Crystal	Space group	Case	Functional	Average C–Ga bond length (3 bonds of the defect C, 64-site supercell, single k-point) [Å]
zinc-blende GaAs	F-43m	C on As's site next to Sn on Ga's site, charge 0, C3v symmetry	RPBE at r2SCAN's lattice	2.057